{"compound": "H-containing S_Si complex near the interface of HfO2/SiO2 on Si0.75Ge0.25(001) coherently strained to Si", "system": "depth 2.5 Å in Si0.75Ge0.25 from interface 1, upper Si0.75Ge0.25(001)/SiO2 interface", "method": "r2SCAN", "remark": "one site in one model; includes a wider rearrangement of the stack; not checked against measurements", "binding energy (positive if bound) relative to a free H atom (charge +1 before and after) [eV]": 2.80, "binding energy (positive if bound) relative to a free H atom (Fermi level at the VBM of Si0.75Ge0.25) [eV]": 2.80, "binding energy (positive if bound) relative to a free H atom (Fermi level at mid-gap of Si0.75Ge0.25) [eV]": 2.80}
{"compound": "N dangling bond + H, backed by two Si, near the interface of Si3N4 on polar GaN faces", "system": "5.4 Å into amorphous Si3N4 from interface 1 (Ga face, (0001), of GaN)", "method": "HSE06", "remark": "one site in one model; a lower structure may be missing; a form with H as a separate proton is probably lower; not checked against measurements", "binding energy (positive if bound) relative to a free H atom (charge 0 before and after) [eV]": 4.76, "binding energy (positive if bound) relative to a free H atom (Fermi level at the VBM of GaN) [eV]": 3.16}